Computed values

rev-vdW-DF2 run on CH3CH(CH3)CH2CH(CH3)CH3(ads) → CH3CH(CH3)CH2C(CH3)CH3(ads) + H(ads) on the Ru(0001) surface (remark: this method missed its lab check) finished: activation energy (E_a) relative to the adsorbed reactant state = 0.82 eV, transition-state level on the energy profile, with the gas-phase reactant as zero = 0.06 eV